Calculated properties

DFT-PBEsol gives a (101)-oriented surface of Bi1 La2 Te1 [I4_1/amd] (11.6 Å thick) a specific surface energy of 0.79 J/m².
DFT-PBEsol predicts that a (11-20)-oriented surface of Cu1 S2 Y1 [P3m1] (3.9 Å thick) has a specific surface energy of 0.64 J/m².
DFT-PBEsol predicts that a (10-10)-oriented surface of F6 Li2 Te1 [P-31m] (13.1 Å thick) has a specific surface energy of 0.26 J/m².
DFT-HSE06 predicts that a (110)-oriented surface of Bi1 Cu1 F2 S1 [Cmcm] (14.7 Å thick) has a specific surface energy of 0.18 J/m².
LDA (VWN) predicts that a (110)-oriented surface of Pd1 Ta1 [P4/mmm] (7.9 Å thick) (remark: doubtful: it includes the strain energy of another functional's geometry) has a specific surface energy of 2.83 J/m².
DFT-PBEsol gives a (100)-oriented surface of Al1 In4 Sb5 [I-4m2] (4.6 Å thick) a specific surface energy of 0.40 J/m².
DFT-r2SCAN predicts that a (001)-oriented surface of C3 Ta2 Ti2 [C2/m] (10.4 Å thick) has a specific surface energy of 2.38 J/m².
SevenNet-l3i5 (machine-learned potential) predicts that a (100)-oriented surface of MnP-type rhodium monoarsenide (14.1 Å thick) has a specific surface energy of 0.99 J/m².
WC gives the (001) surface of HfTi2V2N5 [I4/mmm] (10.6 Å film) (remark: doubtful: it includes the strain energy of another functional's geometry) a specific surface energy of 1.46 J/m².
DFT-HSE06 gives a (110)-oriented surface of Au1 C2 Cs1 [P4/mmm] (13.4 Å thick) a specific surface energy of 0.11 J/m².
DFT-r2SCAN predicts that a (010)-oriented surface of Hg1 I2 Pb2 S2 [C2/m] (6.6 Å thick) has a specific surface energy of 0.29 J/m².
PET-OMat-S (machine-learned potential) gives a (111)-oriented surface of terbium hexaboride (TbB6) [Pm-3m] (9.4 Å thick) a specific surface energy of 1.44 J/m².
DFT (LDA) gives the (0001) surface of CdSb2 [P-3m1] (16.4 Å film) (remark: doubtful: it includes the strain energy of another functional's geometry) a specific surface energy of 0.96 J/m².
PET-OMat-S (machine-learned potential) gives a (11-20)-oriented surface of Ga1 Ni1 Ta1 [P-6m2] (4.1 Å thick) a specific surface energy of 1.80 J/m².
DFT-PBEsol gives a (001)-oriented surface of Fe2 Pt2 V1 [C2/m] (8.5 Å thick) (remark: doubtful) a specific surface energy of 2.64 J/m².
SevenNet-0 (machine-learned potential) predicts that a (11-20)-oriented surface of Ni2 Pd1 Pt1 [R-3m] (4.0 Å thick) has a specific surface energy of 2.00 J/m².
r2SCAN+SOC predicts that a (110)-oriented surface of H1 N1 Sr1 [I4mm] (13.2 Å thick) has a specific surface energy of 0.28 J/m².
DFT-PBEsol predicts that a (10-10)-oriented surface of Ga1 Pd1 U1 [P-62m] (11.7 Å thick) has a specific surface energy of 1.81 J/m².
SevenNet-l3i5 (machine-learned potential) gives a (10-10)-oriented surface of Ba1 Ga2 Ir1 [P6_3/mmc] (3.7 Å thick) a specific surface energy of 0.91 J/m².
DFT-PBEsol gives a (110)-oriented surface of Ga1 Mn2 V1 [Fm-3m] (6.1 Å thick) (remark: doubtful) a specific surface energy of 2.52 J/m².
SevenNet-l3i5 (machine-learned potential) predicts that a (001)-oriented surface of Cd1 K2 S4 Sn1 [I-42m] (16.8 Å thick) has a specific surface energy of 0.55 J/m².
DFT-r2SCAN predicts that a (100)-oriented surface of Al5 Ni2 Ta1 Ti2 [P4/mbm] (17.2 Å thick) has a specific surface energy of 1.73 J/m².
r2SCAN+D4 predicts that the (010) surface of Cs2TeO2F4 [C2/m] (6.3 Å film) (remark: doubtful: it includes the strain energy of another functional's geometry) has a specific surface energy of 0.26 J/m².
r2SCAN+D3(BJ)-ATM gives the (100) surface of La2Y2Ge2O [I4/mmm] (11.3 Å film) a specific surface energy of 1.20 J/m².
BEEF-vdW predicts that a (10-10)-oriented surface of Cu2 Ni7 [P-62m] (17.6 Å thick) (remark: doubtful: it includes the strain energy of another functional's geometry) has a specific surface energy of 1.64 J/m².
DFT (LDA) gives a (100)-oriented surface of As3 Ba1 [P2_1/c] (12.9 Å thick) (remark: doubtful: it includes the strain energy of another functional's geometry) a specific surface energy of 0.48 J/m².
SG4 gives a (100)-oriented surface of Mo1 Nb1 W4 [C2/m] (3.9 Å thick) (remark: doubtful: it includes the strain energy of another functional's geometry) a specific surface energy of 3.76 J/m².
MACE-MPA-0 (machine-learned potential) gives a (100)-oriented surface of Ir1 La4 Ru1 [Cmmm] (14.1 Å thick) a specific surface energy of 0.56 J/m².
DFT-PBEsol predicts that a (110)-oriented surface of Cl6 K2 S1 [C2/m] (11.1 Å thick) has a specific surface energy of 0.08 J/m².
DFT-HSE06 gives a (110)-oriented surface of Co1 Hf1 In1 Ni1 [F-43m] (8.7 Å thick) (remark: doubtful: it includes the strain energy of another functional's geometry) a specific surface energy of 2.03 J/m².
PET-OMAD-S (machine-learned potential) gives a (100)-oriented surface of Hg4 Mg1 S1 Te4 [I-4m2] (6.8 Å thick) a specific surface energy of 0.21 J/m².
vdW-DF-C09 predicts that the (110) surface of half-Heusler HfPtPb [F-43m] (9.1 Å film) (remark: doubtful: it includes the strain energy of another functional's geometry) has a specific surface energy of 1.82 J/m².